Computed values

r2SCAN meta-GGA run on monoclinic ScLu15O24 (C2) finished: largest component of the Pockels tensor = 0.27 pm/V, max. electro-optic FOM (n³r) = 2.11 pm/V, largest n³r divided by the dielectric constant along the field = 0.16 pm/V
r2SCAN and r2SCAN+rVV10 run on tetragonal ZnMgTe2 (P-4m2) finished: largest component of the Pockels tensor = 2.92 pm/V, max. electro-optic FOM (n³r) = 45.8 pm/V, largest n³r divided by the dielectric constant along the field = 5.24 pm/V
r2SCAN meta-GGA run on half-Heusler TiIrAs (F-43m) finished: largest component of the Pockels tensor = 1.55 pm/V, max. electro-optic FOM (n³r) = 108 pm/V, largest n³r divided by the dielectric constant along the field = 4.48 pm/V, n = 4.114
r2SCAN meta-GGA run on wurtsalt ZnZrN2 (P3m1) finished: largest component of the Pockels tensor = 3.20 pm/V, max. electro-optic FOM (n³r) = 74.4 pm/V, largest n³r divided by the dielectric constant along the field = 2.19 pm/V
r2SCAN and r2SCAN+rVV10 run on monoclinic SmK2P2S7 (C2) finished: largest component of the Pockels tensor = 1.40 pm/V, max. electro-optic FOM (n³r) = 12.5 pm/V, largest n³r divided by the dielectric constant along the field = 1.30 pm/V
r2SCAN and r2SCAN+rVV10 run on monoclinic Au2SrGeSe2S2 (C2) finished: largest component of the Pockels tensor = 4.37 pm/V, max. electro-optic FOM (n³r) = 68.9 pm/V, largest n³r divided by the dielectric constant along the field = 4.94 pm/V
r2SCAN meta-GGA run on γ-PbGe4O9 finished: largest component of the Pockels tensor = 5.77 pm/V, max. electro-optic FOM (n³r) = 42.3 pm/V, largest n³r divided by the dielectric constant along the field = 2.81 pm/V
r2SCAN and r2SCAN+rVV10 run on Ba2MgZrS5 (Cmc21) finished: largest component of the Pockels tensor = 2.38 pm/V, max. electro-optic FOM (n³r) = 31.3 pm/V, largest n³r divided by the dielectric constant along the field = 1.45 pm/V
r2SCAN meta-GGA run on orthorhombic NaLaC2O6 (Pmc21) finished: largest component of the Pockels tensor = 3.65 pm/V, max. electro-optic FOM (n³r) = 17.8 pm/V, largest n³r divided by the dielectric constant along the field = 2.07 pm/V
r2SCAN meta-GGA run on monoclinic Al2GaN3 (Cm) finished: largest component of the Pockels tensor = 1.65 pm/V, max. electro-optic FOM (n³r) = 16.7 pm/V, largest n³r divided by the dielectric constant along the field = 1.76 pm/V
r2SCAN meta-GGA run on rhombohedral Al4CdP4Se (R3m) finished: largest component of the Pockels tensor = 1.44 pm/V, max. electro-optic FOM (n³r) = 29.4 pm/V, largest n³r divided by the dielectric constant along the field = 2.96 pm/V
r2SCAN and r2SCAN+rVV10 run on monoclinic Si2TeSe3 (Cm) finished: largest component of the Pockels tensor = 0.94 pm/V, max. electro-optic FOM (n³r) = 8.12 pm/V, largest n³r divided by the dielectric constant along the field = 1.80 pm/V